DFT results

* 2H-WSe₂, pair made of phosphorus substituting for selenium and molybdenum substituting for tungsten (P_Se–Mo_W), 2H polytype, at the measured lattice, charge -1, atom: Se with 1 Mo at 2.52 Å and 2 W at 2.52 Å, 2.5 Å from the defect: r2SCAN ΔSCF (remark: such values missed their lab check, which had only other elements) Se 3d core-level binding energy shift from the defect-free crystal -0.49 eV, initial-state component of the selenium 3d XPS chemical shift, referenced to the defect-free host -0.45 eV, ΔEB(Se 3d) due to final-state effects (vs. the pristine host) -0.04 eV